Computed values

Task: estimate the r2SCAN+rVV10 result for monoclinic P21/c Hf0.5Zr0.5O2 with 18.8% cation-site Sb doping and 4.69% of O sites vacant for charge compensation (stress-free, one quasi-random Hf13Zr13Sb6O61 cell).
Answer: mean Born effective charge on Sb atoms 4.12 e, mean Born effective charge on Hf atoms 5.24 e, mean Born effective charge on Zr atoms 5.39 e and mean Born effective charge on O atoms -2.67 e

Task: estimate the r2SCAN+rVV10 result for polar orthorhombic (Pca21) ZrO2 with Sb on 12.5% of the cation sites and compensating vacancies on 3.12% of the O sites (stress-free, one quasi-random Zr28Sb4O62 cell).
Answer: mean Born effective charge on Sb atoms 4.44 e, mean Born effective charge on Zr atoms 5.40 e and mean Born effective charge on O atoms -2.73 e